First-principles data

## RuRhAlSi (space group F4̄3m)
PBEsol results
density of states within about 0.2 eV of the Fermi level: 0.300 states/eV per atom
mean Fermi velocity: 4.014 10⁵ m/s
shear modulus (Hill average): 101.5 GPa
Young's modulus (Hill average): 267.2 GPa
elastic constant C11: 390.5 GPa
elastic constant C12: 167.2 GPa

## V₃Ru₄Ni(1 0 0) slab (space group I4/mmm), slab thickness = 10.5 Å
BEEF-vdW results
density of states within about 0.2 eV of the Fermi level: 1.074 states/eV per atom